{"compound": "AlTaN₂O (010)", "space_group": "Cc", "system": "d_slab = 9.2 Å", "method": "r²SCAN", "remark": "doubtful: it includes the strain energy of another functional's geometry", "surface energy [J/m2]": 1.7}
{"compound": "VNbS₄", "space_group": "P6̄m2", "system": "point defect Ru_Nb, on 1 of 4 sublattice sites", "method": "r²SCAN", "density of states within about 0.4 eV of the Fermi level [states/eV per atom]": 0.201, "spin polarisation near the Fermi level [%]": -4.84, "net spin moment of the cell [μB]": 4.584, "largest spin moment on one atom [μB]": 1.002}
{"compound": "Li₂Zn₂AsP", "space_group": "P4̄m2", "method": "LDA", "highest zone-centre vibration of the computed cell [cm⁻¹]": 406.3, "energy of mixing from LiZnP and LiZnAs in the F-43m structure [meV/atom]": 4.654}
{"compound": "AgAlSb₄O₁₂", "space_group": "P2/m", "method": "PBEsol", "lattice constant a [Å]": 4.494, "lattice constant b [Å]": 9.121, "lattice constant c [Å]": 5.219, "β of the conventional cell [°]": 91.04}
{"compound": "SnBi (100)", "space_group": "I4̄m2", "system": "d_slab = 9.3 Å", "method": "r²SCAN", "remark": "doubtful: it includes the strain energy of another functional's geometry", "surface energy [J/m2]": 0.3}
{"compound": "HZO (010)", "space_group": "P2₁/m", "system": "d_slab = 3.6 Å", "method": "CHGNet 0.3.0+D3(BJ) (machine-learned potential)", "surface energy [J/m2]": 1.0}
{"compound": "GaAlP₂ (112̄0)", "space_group": "P3m1", "system": "d_slab = 5.8 Å", "method": "PBEsol", "ionization potential [eV]": 5.7}
{"compound": "Ga4SeS3", "space_group": "P3m1", "system": "neutral Se-on-S antisite (site 1 of 3), 32-atom cell, from the pure elements", "method": "PET-OMat-S+D3(BJ) (machine-learned potential)", "formation energy [eV]": 0.3}
{"compound": "bismite (bismuth trioxide)", "system": "(010) surface plane, d_slab = 12.1 Å", "method": "PBEsol", "surface energy [J/m2]": 0.4}
{"compound": "Ti3Mo3Al2C4", "space_group": "P3m1", "system": "Sn substituting for Al (next to 6 Al and 6 Mo), 25% Sn", "method": "LDA", "density of states within about 0.4 eV of the Fermi level [states/eV per atom]": 0.461}
{"compound": "WC-type niobium mononitride (112̄0)", "system": "d_slab = 11.8 Å", "method": "PBE", "density of states within about 0.2 eV of the Fermi level [states/eV per atom]": 0.428}
{"compound": "Cd2TeSe", "space_group": "P-4m2", "method": "bond-order (force field)", "volume [Å³/atom]": 31}
{"compound": "L12 AlCu₃ (111)", "space_group": "Pm3̄m", "system": "d_slab = 6.4 Å", "method": "PBEsol", "remark": "doubtful: it includes the strain energy of another functional's geometry", "surface energy [J/m2]": 1.8}
{"compound": "W₂CO (112̄0)", "space_group": "P3m1", "system": "d_slab = 8.8 Å", "method": "PBEsol", "density of states within about 0.2 eV of the Fermi level [states/eV per atom]": 0.348}
{"compound": "CdSe2O5", "space_group": "C2/c", "system": "(001) surface, 5.2 Å film", "method": "PBEsol", "surface energy [J/m2]": 0.2}
{"compound": "ilmenite-type magnesium metagermanate (0001)", "space_group": "R3̄", "system": "d_slab = 13.9 Å", "method": "PBE", "electron affinity [eV]": 2.1}